When AlNbO6PbSr (F-43m, #216) is calculated with r²SCAN (remark: doubtful: the cell and its end members may not have kept one structure), the alloy formation enthalpy from the Fm-3m parent compounds Sr2AlNbO6 and Pb2AlNbO6 is -0.433 meV per atom.